| Formula | Symmetry | System | Functional | Remark | Lowest principal value of the elastic dipole (positive if it expands the crystal) (charge +3, Fermi level at the valence band top) [eV] | Middle principal value of the elastic dipole (positive if it expands the crystal) (charge +3, Fermi level at the valence band top) [eV] | Highest principal value of the elastic dipole (positive if it expands the crystal) (charge +3, Fermi level at the valence band top) [eV] |
|---|---|---|---|---|---|---|---|
| monoclinic HfO2 | P21/c | Ba on Hf's site next to N on O's site, in its lowest form at each charge | DD-r²SCAN | not checked against measurements | 13.2 | 24.4 | 37.8 |